Calculated properties

According to r2SCAN+rVV10, a free-standing (111) slab of polar orthorhombic (Pca21) ZrO2 with 6 cation layers (polar axis c, with 1 × (OH⁻ added on the positive face and H⁺ added on the negative face), doped with 1 Ti for Zr per 46 Å² cell, dopants in the outermost cation layer at the polarization's positive face) (remark: not checked against measurements) has an average ECN of Ti of 4.5, a mean distance from Ti to its bonded neighbours of 1.912 Å, an avg. Ti partial charge (Bader) of 2.26 e and a mean Δ(bond vector) far from dopants of 0.00 Å.